Calculated properties

compound & symmetry & system & theory & density of states effective mass for electrons m_de with the HSE06 hybrid functional [m0] \\
\hline
α-SnSe & Pnma & carriers: electrons & HSE06 with spin-orbit coupling where it matters, at 300 K & 0.26 \\